According to HSE, RhNb4 (space group R-3m, no. 166) has a mean density of states in a window of roughly ±0.2 eV centred on EF of 0.580 states/eV per atom.